Y3C2 (R-3c, #167); r2SCAN; mean Bader basin volume V_Bader of Y: 17.2 Å³; mean Bader basin volume V_Bader of C: 23.4 Å³
La2Co (R-3m, #166); r2SCAN; mean Bader basin volume V_Bader of La: 31.6 Å³; mean Bader basin volume V_Bader of Co: 25.1 Å³
Sr2Pt12Ge7 (P-6, #174); r2SCAN; mean Bader basin volume V_Bader of Sr: 16.4 Å³; mean Bader basin volume V_Bader of Pt: 19.7 Å³; mean Bader basin volume V_Bader of Ge: 13.1 Å³
La2MgPd3Sn4 (P-4m2, #115); r2SCAN; mean Bader basin volume V_Bader of La: 24.0 Å³; mean Bader basin volume V_Bader of Mg: 6.8 Å³; mean Bader basin volume V_Bader of Pd: 24.0 Å³; mean Bader basin volume V_Bader of Sn: 26.7 Å³
Ca2MgZn2 (Immm, #71); r2SCAN; mean Bader basin volume V_Bader of Ca: 16.4 Å³; mean Bader basin volume V_Bader of Mg: 16.5 Å³; mean Bader basin volume V_Bader of Zn: 37.7 Å³
Zr3Fe4As4 (Pm); r2SCAN; mean Bader basin volume V_Bader of Zr: 14.3 Å³; mean Bader basin volume V_Bader of Fe: 13.4 Å³; mean Bader basin volume V_Bader of As: 22.4 Å³
Ba2CaAg3Bi4 (P-4m2, #115); r2SCAN+rVV10; mean Bader basin volume V_Bader of Ba: 30.1 Å³; mean Bader basin volume V_Bader of Ca: 15.5 Å³; mean Bader basin volume V_Bader of Ag: 25.8 Å³; mean Bader basin volume V_Bader of Bi: 38.3 Å³
CsZnUTe3 (Cmcm); r2SCAN+rVV10; mean Bader basin volume V_Bader of Cs: 39.5 Å³; mean Bader basin volume V_Bader of Zn: 16.9 Å³; mean Bader basin volume V_Bader of U: 24.0 Å³; mean Bader basin volume V_Bader of Te: 47.6 Å³
NbPd14Au (P4/mmm, #123); r2SCAN; mean Bader basin volume V_Bader of Nb: 12.4 Å³; mean Bader basin volume V_Bader of Pd: 15.3 Å³; mean Bader basin volume V_Bader of Au: 16.8 Å³
GaAl3P4 (P-43m, #215); r2SCAN; mean Bader basin volume V_Bader of Ga: 14.8 Å³; mean Bader basin volume V_Bader of Al: 6.3 Å³; mean Bader basin volume V_Bader of P: 32.6 Å³
Ni12AlB5 (Immm); r2SCAN; mean Bader basin volume V_Bader of Ni: 10.5 Å³; mean Bader basin volume V_Bader of Al: 4.8 Å³; mean Bader basin volume V_Bader of B: 6.8 Å³
MgFe2I8 (C2/m, #12); r2SCAN+U+rVV10; mean Bader basin volume V_Bader of Mg: 6.6 Å³; mean Bader basin volume V_Bader of Fe: 14.1 Å³; mean Bader basin volume V_Bader of I: 48.4 Å³